Computed values

Nb8Fe [Fmmm]
functional: r²SCAN
total magnetic moment per atom: 0.00 μB per atom